Relaxed structures from a DFT study of the Si vacancy at the C core of the 90° Shockley partial in SiC (F-43m)

They can include metastable forms and reference structures, such as a clean host or a free molecule. Learned potentials proposed many of the starting structures, and made any amorphous part.

The defect in the dipole's cell (C288Si287, charge +2, net moment 2 μB), relaxed in r2SCAN:
575
Lattice="15.0888 -15.1411 0.0158 16.9147 15.1411 -0.0209 0 0 12.3218" pbc="T T T"
C 8.44 -7.891 0.012
Si 15.606 -7.255 0.005
C 15.646 -5.364 0.005
C 20.934 -5.371 0.006
Si 22.704 -4.779 0.019
Si 6.602 -4.699 0.009
Si 17.434 -4.733 0.003
C 27.868 -2.952 0.018
C 22.777 -2.88 0.028
C 6.527 -2.804 0.005
C 12.192 -2.824 0.001
C 17.545 -2.843 0.001
Si 2.879 -2.197 0.01
Si 14.033 -2.2 0.003
C 2.622 -0.308 0.028
C 14.288 -0.314 0.004
Si 0.809 0.324 0.002
Si 6.046 0.37 0.022
C 27.236 2.126 -0.008
C 16.273 2.211 -0.003
Si 23.505 2.739 0.042
Si 12.822 2.901 -0.001
C 18.149 4.734 -0.003
C 23.539 4.68 0.023
C 12.862 4.766 0.005
Si 25.345 5.317 -0.005
Si 14.629 5.375 0.001
Si 19.945 5.357 0
C 9.338 7.249 -0.002
C 14.637 7.251 0.006
C 19.965 7.254 -0.001
Si 11.102 7.853 0.02
Si 16.402 7.885 -0.002
Si 21.754 7.889 0.002
C 11.08 9.727 0.049
C 16.367 9.773 -0.004
C 21.732 9.791 -0.006
Si 12.842 10.328 0.011
Si 18.131 10.408 -0.008
C 18.035 12.299 -0.014
Si 14.486 12.901 -0.013
Si 24.543 -2.311 0.113
Si 10.922 0.504 0.124
C 25.233 -0.753 1.089
Si 8.797 0.514 1.181
C 26.656 -0.521 1.421
C 13.044 -12.939 1.543
Si 14.809 -12.295 1.548
C 14.734 -10.408 1.547
C 20.03 -10.362 1.531
Si 11.127 -9.811 1.548
Si 16.502 -9.77 1.546
C 11.127 -7.893 1.544
C 16.49 -7.884 1.545
C 21.776 -7.874 1.539
Si 12.928 -7.257 1.546
Si 18.26 -7.249 1.544
C 12.966 -5.355 1.546
C 18.295 -5.367 1.544
C 7.55 -5.301 1.544
Si 20.068 -4.752 1.548
Si 9.367 -4.668 1.508
Si 14.772 -4.731 1.546
C 20.16 -2.867 1.541
C 14.88 -2.837 1.547
C 9.408 -2.734 1.453
Si 11.332 -2.158 1.527
Si 16.698 -2.205 1.538
C 22.202 -0.394 1.499
C 16.937 -0.318 1.524
Si 18.762 0.313 1.496
Si 30.171 0.312 1.518
C 3.259 2.232 1.533
C 13.641 2.222 1.54
C 18.953 2.199 1.527
C 8.445 2.322 1.469
Si 26.272 2.712 1.543
Si 20.782 2.805 1.53
Si 4.978 2.911 1.515
Si 15.422 2.851 1.539
Si 10.198 2.953 1.528
C 26.239 4.65 1.532
C 15.492 4.735 1.541
C 20.841 4.708 1.537
C 10.216 4.8 1.539
Si 6.694 5.409 1.509
Si 11.987 5.384 1.544
Si 17.272 5.368 1.538
C 17.29 7.259 1.539
C 22.665 7.251 1.543
Si 13.753 7.865 1.549
Si 19.07 7.891 1.536
C 19.042 9.788 1.534
Si 15.471 10.391 1.538
Si 20.822 10.43 1.532
C 15.38 12.279 1.53
Si 17.118 12.929 1.525
C 16.889 14.82 1.518
Si 23.545 -7.287 1.551
Si 7.543 -7.238 1.553
C 23.54 -5.429 1.56
Si 25.278 -4.83 1.615
C 3.828 -2.812 1.554
Si 27.037 -2.374 1.57
Si 21.932 -2.276 1.564
Si 5.611 -2.15 1.566
C 5.336 -0.259 1.61
C 11.735 -0.297 1.587
Si 3.474 0.349 1.562
Si 13.495 0.334 1.556
C 24.394 2.045 1.613
Si 22.647 5.328 1.558
C 11.987 7.249 1.556
C 13.722 9.739 1.555
C 25.27 -2.924 1.735
Si 23.904 0.201 2.006
C 9.087 -0.276 2.912
Si 8.596 -2.113 3.026
C 29.306 -0.338 3.036
Si 21.328 0.265 3.026
Si 27.461 0.27 3.023
Si 7.577 2.957 3.018
C 7.578 4.808 3.044
C 15.712 -12.926 3.088
Si 17.46 -12.281 3.091
C 12.05 -10.422 3.087
C 17.393 -10.4 3.086
Si 13.833 -9.781 3.086
Si 19.146 -9.756 3.081
C 8.441 -7.89 3.09
C 13.823 -7.887 3.085
C 19.131 -7.885 3.083
Si 15.607 -7.256 3.085
Si 20.893 -7.27 3.083
Si 10.236 -7.236 3.081
C 15.646 -5.365 3.084
C 20.904 -5.413 3.088
C 10.257 -5.305 3.07
Si 22.667 -4.842 3.102
Si 12.081 -4.707 3.086
Si 17.431 -4.735 3.084
Si 6.653 -4.644 3.09
C 22.678 -3.015 3.103
C 27.874 -2.909 3.122
C 12.163 -2.805 3.095
C 17.536 -2.848 3.08
C 6.648 -2.671 3.09
Si 2.872 -2.198 3.087
Si 14.024 -2.194 3.089
Si 19.325 -2.225 3.078
C 2.629 -0.306 3.087
C 14.288 -0.309 3.107
C 19.543 -0.337 3.054
Si 0.823 0.326 3.072
Si 16.102 0.324 3.082
Si 10.864 0.355 3.096
C 21.657 2.149 3.087
C 11.011 2.242 3.062
C 16.279 2.211 3.076
C 27.249 2.159 3.065
C 5.823 2.351 3.067
Si 18.079 2.842 3.07
Si 29.038 2.824 3.062
Si 12.788 2.859 3.076
C 12.843 4.739 3.082
C 18.154 4.735 3.074
C 23.547 4.664 3.108
Si 25.352 5.321 3.078
Si 9.341 5.407 3.074
Si 14.618 5.361 3.081
Si 19.95 5.36 3.075
C 14.631 7.241 3.085
C 9.337 7.262 3.082
C 19.975 7.265 3.074
Si 11.104 7.857 3.096
Si 16.398 7.88 3.079
Si 21.769 7.905 3.077
C 11.087 9.728 3.122
C 16.365 9.769 3.077
C 21.763 9.83 3.071
Si 12.841 10.35 3.099
Si 18.129 10.406 3.072
C 18.032 12.297 3.065
Si 14.492 12.915 3.07
Si 6 0.507 3.199
Si 23.532 2.741 3.168
Si 24.344 -2.336 3.32
C 23.801 -0.514 3.826
Si 8.117 0.52 4.267
C 22.276 -0.499 4.432
C 13.04 -12.938 4.626
Si 14.809 -12.296 4.629
C 14.733 -10.408 4.628
C 20.029 -10.361 4.63
Si 11.149 -9.779 4.627
Si 16.501 -9.771 4.627
C 11.14 -7.873 4.621
C 16.488 -7.886 4.626
C 21.778 -7.875 4.623
Si 18.257 -7.253 4.624
Si 23.545 -7.279 4.641
Si 7.543 -7.235 4.63
Si 12.935 -7.249 4.624
C 12.972 -5.351 4.621
C 18.287 -5.375 4.625
C 23.547 -5.424 4.649
C 7.55 -5.303 4.629
Si 20.057 -4.767 4.627
Si 9.365 -4.669 4.622
Si 14.775 -4.73 4.624
C 20.13 -2.893 4.625
C 3.813 -2.827 4.622
C 14.885 -2.84 4.624
C 9.402 -2.735 4.622
Si 21.893 -2.328 4.627
Si 26.97 -2.275 4.647
Si 5.583 -2.152 4.626
Si 16.698 -2.205 4.621
C 26.733 -0.386 4.566
C 16.933 -0.319 4.619
Si 3.421 0.343 4.643
Si 13.44 0.342 4.646
Si 18.736 0.317 4.602
Si 30.172 0.312 4.586
C 3.253 2.232 4.621
C 13.63 2.223 4.62
C 18.943 2.205 4.611
C 8.435 2.325 4.554
Si 15.42 2.847 4.615
Si 20.767 2.823 4.613
Si 26.342 2.813 4.634
Si 4.976 2.915 4.622
Si 10.192 2.911 4.597
C 15.49 4.732 4.619
C 20.835 4.721 4.616
C 26.279 4.712 4.616
C 10.212 4.774 4.609
Si 22.643 5.339 4.631
Si 6.696 5.406 4.596
Si 11.981 5.377 4.623
Si 17.271 5.365 4.615
C 11.984 7.247 4.634
C 17.289 7.255 4.617
C 22.663 7.258 4.617
Si 13.751 7.864 4.626
Si 19.069 7.888 4.614
C 13.723 9.738 4.629
C 19.04 9.782 4.611
Si 15.472 10.393 4.618
Si 20.817 10.423 4.609
C 15.384 12.283 4.61
Si 17.122 12.931 4.606
C 16.901 14.824 4.59
Si 25.301 -4.821 4.693
Si 11.296 -2.159 4.651
C 5.183 -0.283 4.678
C 11.574 -0.27 4.692
C 24.559 2.146 4.727
C 25.286 -2.971 4.76
Si 24.994 0.271 4.991
C 7.825 -0.284 5.981
Si 8.324 -2.146 6.099
C 19.624 -0.335 6.106
C 29.366 -0.342 6.132
Si 21.492 0.27 6.054
Si 27.574 0.264 6.096
C 21.679 2.167 6.128
C 5.871 2.26 6.146
Si 7.583 2.942 6.106
C 7.576 4.795 6.13
Si 9.342 5.392 6.149
C 18.039 12.299 6.148
Si 14.483 12.905 6.148
C 15.708 -12.926 6.172
Si 17.456 -12.28 6.173
C 12.052 -10.415 6.169
C 17.393 -10.395 6.168
Si 13.835 -9.777 6.17
Si 19.145 -9.739 6.164
C 8.442 -7.879 6.172
C 13.823 -7.883 6.167
C 19.137 -7.867 6.164
Si 15.607 -7.253 6.167
Si 20.905 -7.25 6.164
Si 10.241 -7.241 6.162
C 15.645 -5.362 6.167
C 20.93 -5.377 6.169
C 10.272 -5.328 6.151
Si 22.701 -4.781 6.188
Si 6.602 -4.697 6.168
Si 12.091 -4.717 6.162
Si 17.432 -4.733 6.165
C 22.758 -2.893 6.191
C 27.858 -2.922 6.172
C 6.528 -2.803 6.165
C 12.193 -2.822 6.162
C 17.538 -2.843 6.164
Si 2.882 -2.197 6.172
Si 14.034 -2.199 6.164
Si 19.333 -2.218 6.158
C 2.626 -0.308 6.191
C 14.289 -0.314 6.166
Si 0.816 0.325 6.168
Si 16.093 0.324 6.154
Si 6.045 0.37 6.184
C 16.272 2.21 6.156
C 27.264 2.157 6.165
C 11.062 2.346 6.153
Si 18.072 2.845 6.15
Si 23.531 2.777 6.201
Si 29.043 2.832 6.156
Si 12.821 2.902 6.158
C 18.149 4.734 6.156
C 23.541 4.696 6.17
C 12.862 4.767 6.163
Si 25.348 5.336 6.157
Si 14.629 5.375 6.16
Si 19.943 5.36 6.155
C 9.34 7.246 6.16
C 14.638 7.25 6.163
C 19.965 7.257 6.155
Si 11.104 7.854 6.181
Si 16.403 7.885 6.158
Si 21.753 7.894 6.155
C 11.086 9.717 6.21
C 16.369 9.772 6.156
C 21.731 9.795 6.15
Si 12.836 10.349 6.168
Si 18.133 10.408 6.152
Si 24.525 -2.312 6.348
Si 10.923 0.504 6.284
C 25.067 -0.487 6.791
Si 8.797 0.513 7.343
C 26.591 -0.502 7.483
C 9.409 -2.732 7.614
C 22.172 -0.366 7.646
C 8.445 2.321 7.63
C 13.047 -12.939 7.71
Si 14.81 -12.295 7.713
C 14.735 -10.407 7.709
C 20.029 -10.363 7.693
Si 11.128 -9.804 7.71
Si 16.503 -9.769 7.708
C 11.129 -7.887 7.706
C 16.491 -7.883 7.706
C 21.776 -7.876 7.701
Si 12.929 -7.255 7.708
Si 23.546 -7.288 7.713
Si 7.543 -7.228 7.714
Si 18.261 -7.247 7.705
C 12.967 -5.352 7.708
C 18.295 -5.365 7.705
C 23.546 -5.438 7.722
C 7.551 -5.295 7.705
Si 9.368 -4.665 7.67
Si 14.773 -4.73 7.708
Si 20.069 -4.747 7.708
C 20.156 -2.862 7.703
C 3.828 -2.812 7.716
C 14.88 -2.836 7.71
Si 21.929 -2.257 7.717
Si 26.98 -2.341 7.717
Si 11.333 -2.157 7.688
Si 16.698 -2.204 7.703
Si 5.612 -2.149 7.728
C 11.736 -0.296 7.749
C 16.937 -0.317 7.691
Si 3.475 0.348 7.726
Si 13.496 0.335 7.717
Si 18.761 0.315 7.664
Si 30.172 0.311 7.678
C 3.259 2.231 7.696
C 13.641 2.223 7.7
C 18.95 2.203 7.684
Si 26.256 2.737 7.704
Si 20.776 2.819 7.679
Si 4.978 2.911 7.677
Si 15.423 2.851 7.699
Si 10.198 2.951 7.689
C 15.492 4.735 7.7
C 20.837 4.721 7.691
C 26.239 4.67 7.693
C 10.216 4.797 7.7
Si 6.694 5.408 7.671
Si 11.987 5.382 7.705
Si 17.273 5.368 7.698
Si 22.639 5.358 7.702
C 11.989 7.243 7.716
C 17.291 7.258 7.699
C 22.661 7.27 7.695
Si 13.753 7.863 7.704
Si 19.071 7.891 7.696
C 13.724 9.735 7.703
C 19.043 9.788 7.695
Si 15.47 10.389 7.696
Si 20.823 10.43 7.693
C 15.381 12.276 7.686
Si 17.117 12.928 7.686
C 16.891 14.82 7.683
Si 25.295 -4.835 7.788
C 5.336 -0.259 7.773
C 24.364 2.146 7.785
C 25.275 -2.989 7.882
Si 23.921 0.294 8.016
C 9.088 -0.276 9.073
Si 27.363 0.248 9.115
C 12.041 -10.432 9.247
C 17.393 -10.399 9.248
Si 13.827 -9.786 9.247
Si 19.147 -9.755 9.242
C 13.82 -7.89 9.246
C 19.134 -7.882 9.244
Si 15.606 -7.256 9.246
Si 20.896 -7.265 9.242
Si 10.235 -7.233 9.243
C 15.647 -5.365 9.246
C 20.912 -5.404 9.247
C 10.257 -5.303 9.232
Si 12.081 -4.707 9.247
Si 17.434 -4.733 9.245
C 27.872 -2.945 9.248
C 17.542 -2.844 9.244
Si 2.87 -2.199 9.25
Si 19.333 -2.217 9.241
Si 8.596 -2.112 9.188
C 19.563 -0.329 9.224
C 29.272 -0.348 9.178
Si 0.818 0.324 9.237
Si 16.104 0.326 9.246
Si 21.355 0.294 9.18
C 27.22 2.139 9.218
C 11.011 2.241 9.223
C 16.279 2.212 9.238
C 21.638 2.18 9.239
C 5.823 2.351 9.229
Si 18.08 2.844 9.231
Si 29.019 2.808 9.221
Si 12.788 2.859 9.237
Si 7.576 2.956 9.179
C 12.843 4.737 9.244
C 18.155 4.736 9.236
C 7.577 4.805 9.206
Si 25.343 5.332 9.238
Si 9.34 5.404 9.235
Si 14.619 5.361 9.241
Si 19.952 5.363 9.236
C 14.63 7.24 9.244
C 9.337 7.256 9.244
C 19.976 7.267 9.236
Si 16.398 7.88 9.24
Si 21.769 7.909 9.239
C 16.363 9.768 9.237
C 21.763 9.832 9.234
Si 12.841 10.332 9.246
Si 18.128 10.405 9.234
C 18.03 12.296 9.227
Si 14.476 12.905 9.216
C 15.712 -12.927 9.252
Si 17.46 -12.282 9.254
C 8.441 -7.882 9.252
Si 22.677 -4.83 9.253
Si 6.654 -4.642 9.252
C 22.699 -2.994 9.255
C 12.163 -2.804 9.256
C 6.649 -2.67 9.252
Si 14.024 -2.193 9.252
C 2.625 -0.307 9.251
C 14.289 -0.307 9.27
Si 10.864 0.355 9.258
Si 23.48 2.827 9.283
C 23.523 4.731 9.253
Si 11.107 7.845 9.262
C 11.095 9.698 9.289
Si 24.388 -2.305 9.422
Si 6.001 0.506 9.362
C 23.792 -0.47 9.801
Si 8.116 0.519 10.428
C 22.379 -0.468 10.567
C 26.87 -0.512 10.702
Si 30.137 0.303 10.739
C 8.435 2.324 10.715
C 13.028 -12.947 10.783
Si 14.801 -12.302 10.788
C 14.729 -10.413 10.788
C 20.029 -10.36 10.791
Si 11.136 -9.795 10.786
Si 16.499 -9.773 10.788
C 11.135 -7.882 10.782
C 16.488 -7.886 10.787
C 21.778 -7.873 10.783
Si 12.931 -7.254 10.785
Si 18.259 -7.25 10.784
Si 23.546 -7.279 10.797
Si 7.543 -7.235 10.794
C 12.971 -5.355 10.782
C 18.293 -5.37 10.786
C 23.548 -5.42 10.806
C 7.55 -5.303 10.792
Si 20.066 -4.757 10.784
Si 25.303 -4.831 10.838
Si 9.365 -4.669 10.784
Si 14.775 -4.731 10.785
C 20.154 -2.879 10.784
C 3.812 -2.829 10.784
C 14.886 -2.84 10.785
C 9.402 -2.735 10.783
Si 21.926 -2.307 10.772
Si 27.014 -2.339 10.784
Si 5.582 -2.152 10.788
Si 11.295 -2.159 10.812
Si 16.701 -2.204 10.783
C 5.181 -0.283 10.84
C 16.941 -0.318 10.783
Si 3.42 0.343 10.804
Si 13.439 0.343 10.807
Si 18.748 0.318 10.767
C 3.254 2.232 10.782
C 13.631 2.223 10.781
C 18.942 2.207 10.776
C 24.451 2.358 10.812
Si 15.42 2.848 10.777
Si 20.762 2.827 10.774
Si 26.293 2.753 10.774
Si 4.976 2.916 10.782
Si 10.192 2.91 10.759
C 15.49 4.734 10.781
C 20.834 4.723 10.782
C 26.263 4.689 10.774
C 10.212 4.772 10.771
Si 22.639 5.349 10.798
Si 6.696 5.407 10.756
Si 11.982 5.373 10.787
Si 17.273 5.365 10.777
C 11.985 7.239 10.801
C 17.289 7.255 10.779
C 22.661 7.264 10.787
Si 13.752 7.858 10.787
Si 19.07 7.887 10.778
C 13.722 9.73 10.789
C 19.039 9.781 10.773
Si 15.469 10.39 10.777
Si 20.817 10.421 10.773
C 15.375 12.281 10.766
Si 17.115 12.929 10.764
C 16.881 14.822 10.75
C 25.3 -2.963 10.89
C 11.573 -0.27 10.854
C 7.825 -0.285 12.141
Si 27.509 0.248 12.236
Si 21.538 0.267 12.213
C 15.706 -12.927 12.33
Si 17.454 -12.28 12.332
C 12.042 -10.428 12.328
C 17.393 -10.395 12.328
Si 13.829 -9.784 12.329
Si 19.145 -9.738 12.324
C 13.819 -7.888 12.327
C 19.139 -7.864 12.325
Si 10.238 -7.248 12.323
Si 20.907 -7.248 12.323
C 10.271 -5.332 12.311
Si 12.09 -4.72 12.323
Si 19.345 -2.217 12.315
Si 8.323 -2.146 12.26
C 19.653 -0.336 12.266
C 29.334 -0.347 12.301
Si 16.092 0.324 12.313
C 21.67 2.154 12.296
C 5.871 2.26 12.307
C 11.063 2.346 12.315
Si 18.074 2.845 12.314
Si 29.028 2.816 12.309
Si 7.583 2.943 12.266
C 7.576 4.796 12.291
Si 9.341 5.393 12.309
